crystal, symmetry, case, functional, WF [eV]
VHfNbC3(11-20) surface, #156, 7.8 Å slab, r2SCAN+rVV10+SOC, 3.7
Ta2AlO6(001) surface, #136, 8.9 Å slab, optB88-vdW, 4.7
BaCuZn2(11-20) surface, #166, 4.3 Å slab, SOGGA, 2.8
SrAg2Te2(100) surface, #139, 6.3 Å slab, LDA, 3.7
SrCaPdGa(010) surface, #38, 10.9 Å slab, PBEsol, 3.0
TiZnGa(11-20) surface, #187, 4.2 Å slab, HSEsol, 4.8
Ta2Nb2Ru(110) surface, #139, 4.5 Å slab, HSE06, 4.5
V7Cr, I4/mmm, "(100) surface, 6.2 Å film", vdW-DF-C09, 4.5